## an isolated pair of neutral Mo and W atoms, lowest electronic state found, positive if the W end is positive
scalar-relativistic r2SCAN results
dipole moment function μ(R) at R = 0.8 Å: -0.11 D
dipole moment function μ(R) at R = 0.9 Å: -0.40 D
dipole moment function μ(R) at R = 1 Å: -0.49 D
dipole moment function μ(R) at R = 1.1 Å: -0.55 D
dipole moment function μ(R) at R = 1.2 Å: -0.63 D
dipole moment function μ(R) at R = 1.3 Å: -0.82 D

## gaseous Li(NEtMe)
PBE0-D3(BJ) results
dipole moment μ: 5.07 D
highest occupied molecular orbital (HOMO) energy: -4.19 eV
computed HOMO-LUMO energy gap: 3.19 eV
zero-point vibrational energy: 284.5 kJ/mol
standard absolute molar entropy, 298 K: 328 J/(mol K)
strongest infrared absorption peak, harmonic wavenumber: 2892 cm-1

## gaseous TaCl4(OSiMe3)
PBE0-D3(BJ) results
dipole moment μ: 4.46 D
highest occupied molecular orbital (HOMO) energy: -8.47 eV
computed HOMO-LUMO energy gap: 5.35 eV
zero-point vibrational energy: 316.7 kJ/mol
standard absolute molar entropy, 298 K: 561 J/(mol K)
strongest infrared absorption peak, harmonic wavenumber: 982 cm-1

## gaseous MoH(SiH3)I4
ωB97X-D3(BJ) results
remark: a species has a lower, rearranged form
molecular dipole moment: 1.15 D

## isolated system of one neutral aluminum atom and one neutral iron atom, for the lowest state found, signed by the polarity of the iron end
scalar-relativistic r2SCAN results
dipole moment function μ(R) at R = 0.15 Å: -2.41 D
dipole moment function μ(R) at R = 0.2 Å: -2.69 D
dipole moment function μ(R) at R = 0.25 Å: -2.95 D
dipole moment function μ(R) at R = 0.3 Å: 1.81 D
dipole moment function μ(R) at R = 0.35 Å: 1.75 D
dipole moment function μ(R) at R = 0.4 Å: 1.56 D

## isolated system of one neutral sodium atom and one neutral aluminum atom, for the lowest state found, signed by the polarity of the aluminum end
scalar-relativistic r2SCAN results
dipole moment function μ(R) at R = 1.4 Å: -3.96 D
dipole moment function μ(R) at R = 1.5 Å: -4.06 D
dipole moment function μ(R) at R = 1.6 Å: -4.14 D
dipole moment function μ(R) at R = 1.8 Å: -4.35 D
dipole moment function μ(R) at R = 2 Å: -2.96 D
dipole moment function μ(R) at R = 2.2 Å: -3.61 D

## gaseous Cu(hfac)2(NMe3), hfac: hexafluoroacetylacetonato
PBE0-D3(BJ) results
dipole moment μ: 5.27 D
highest occupied molecular orbital (HOMO) energy: -7.46 eV
computed HOMO-LUMO energy gap: 4.52 eV
zero-point vibrational energy: 680.1 kJ/mol
standard absolute molar entropy, 298 K: 841 J/(mol K)
strongest infrared absorption peak, harmonic wavenumber: 1241 cm-1

## gaseous Ru(cyclo[CHCHCHCHN])(OSi(NH2)3)
ωB97X-D3(BJ) results
molecular dipole moment: 1.98 D

## gaseous [Zn(OH)2]2
PBE0-D3(BJ) results
dipole moment μ: 0.17 D
highest occupied molecular orbital (HOMO) energy: -7.89 eV
computed HOMO-LUMO energy gap: 6.50 eV
zero-point vibrational energy: 142.0 kJ/mol
standard absolute molar entropy, 298 K: 420 J/(mol K)
strongest infrared absorption peak, harmonic wavenumber: 664 cm-1

## gaseous Ni(CO)2(OH2), name: aquadicarbonylnickel
ωB97M-V without VV10//ωB97X-D3(BJ) results
molecular dipole moment: 5.17 D

## gaseous SiF3(OAc), name: (acetato)trifluorosilane
ωB97M-V without VV10//ωB97X-D3(BJ) results
molecular dipole moment: 3.16 D

## gaseous TaCl4(NSi2H6), name: tetrachloro(disilylamido)tantalum
ωB97M-V without VV10//ωB97X-D3(BJ) results
molecular dipole moment: 2.72 D

## gaseous Ta(OMe)3, name: trimethoxotantalum
ωB97M-V without VV10//ωB97X-D3(BJ) results
molecular dipole moment: 0.04 D

## gaseous Ge(hfac)2, hfac: hexafluoroacetylacetonato
PBE0-D3(BJ) results
dipole moment μ: 0.15 D
highest occupied molecular orbital (HOMO) energy: -8.29 eV
computed HOMO-LUMO energy gap: 5.08 eV
zero-point vibrational energy: 352.6 kJ/mol
standard absolute molar entropy, 298 K: 730 J/(mol K)
strongest infrared absorption peak, harmonic wavenumber: 1279 cm-1

## gaseous Mo(C9H14Si)2 (C9H14Si has SMILES C[Si](C)(C)c1ccccc1), from the crystal with space group P212121, 4 formula units per primitive cell, hypothetical packing copied from the Cr analogue
rev-vdW-DF2 results
molecular dipole moment: 0.18 D
d_avg(Mo–C): 2.282 Å

## isolated system of one neutral helium atom and one neutral fluorine atom, for the lowest state found, signed by the polarity of the fluorine end
scalar-relativistic r2SCAN results
dipole moment function μ(R) at R = 1.2 Å: -0.76 D
dipole moment function μ(R) at R = 1.3 Å: -0.65 D
dipole moment function μ(R) at R = 1.4 Å: -0.53 D
dipole moment function μ(R) at R = 1.5 Å: -0.42 D
dipole moment function μ(R) at R = 1.6 Å: -0.33 D
dipole moment function μ(R) at R = 1.8 Å: -0.19 D

## gaseous ZnMeF
PBE0-D3(BJ) results
dipole moment μ: 2.79 D
highest occupied molecular orbital (HOMO) energy: -8.87 eV
computed HOMO-LUMO energy gap: 8.11 eV
zero-point vibrational energy: 98.7 kJ/mol
standard absolute molar entropy, 298 K: 278 J/(mol K)
strongest infrared absorption peak, harmonic wavenumber: 707 cm-1

## isolated system of one neutral nickel atom and one neutral lanthanum atom, for the lowest state found, signed by the polarity of the lanthanum end
scalar-relativistic r2SCAN results
dipole moment function μ(R) at R = 0.7 Å: 1.58 D
dipole moment function μ(R) at R = 0.8 Å: 1.29 D
dipole moment function μ(R) at R = 0.9 Å: 2.67 D
dipole moment function μ(R) at R = 1 Å: 3.72 D
dipole moment function μ(R) at R = 1.1 Å: 4.65 D
dipole moment function μ(R) at R = 1.2 Å: 5.21 D

## gaseous Al2(C5H12N2)(Me)4, from the crystal with space group P2/c, 2 formula units per primitive cell
rev-vdW-DF2 results
molecular dipole moment: 3.91 D
lowest vibrational frequency in the harmonic approximation: 59 cm-1
d_avg(Al–C): 1.998 Å
d_avg(Al–N): 2.072 Å

## gaseous WSCl3, name: trichlorosulfidotungsten
ωB97M-V without VV10//ωB97X-D3(BJ) results
molecular dipole moment: 0.98 D

## gaseous RhH(PF3)4
PBE0-D3(BJ) results
dipole moment μ: 0.43 D
highest occupied molecular orbital (HOMO) energy: -7.83 eV
computed HOMO-LUMO energy gap: 6.44 eV
zero-point vibrational energy: 132.1 kJ/mol
standard absolute molar entropy, 298 K: 629 J/(mol K)
strongest infrared absorption peak, harmonic wavenumber: 902 cm-1

## an isolated pair of neutral Ne and Tc atoms, lowest electronic state found, positive if the Tc end is positive
scalar-relativistic r2SCAN results
dipole moment function μ(R) at R = 0.2 Å: 1.32 D
dipole moment function μ(R) at R = 0.25 Å: 0.07 D
dipole moment function μ(R) at R = 0.3 Å: -0.42 D
dipole moment function μ(R) at R = 0.35 Å: -0.14 D
dipole moment function μ(R) at R = 0.4 Å: 0.07 D
dipole moment function μ(R) at R = 0.45 Å: -0.23 D

## gaseous Ru(SiH3)2(chd)(CO)2, chd: 1,3-cyclohexadiene
ωB97X-D3(BJ) results
molecular dipole moment: 3.54 D

## an isolated pair of neutral Ne and K atoms, lowest electronic state found, positive if the K end is positive
scalar-relativistic r2SCAN results
dipole moment function μ(R) at R = 0.125 Å: 4.99 D
dipole moment function μ(R) at R = 0.15 Å: 4.80 D
dipole moment function μ(R) at R = 0.2 Å: 4.65 D
dipole moment function μ(R) at R = 0.25 Å: 4.38 D
dipole moment function μ(R) at R = 0.3 Å: 2.46 D
dipole moment function μ(R) at R = 0.35 Å: -0.11 D